Compound; Space group; Functional; Remark; Formation enthalpy [eV atom⁻¹]
monoclinic Pd₄GeSi₃; #6; RPBE; doubtful: it includes the strain energy of another functional's geometry; -0.41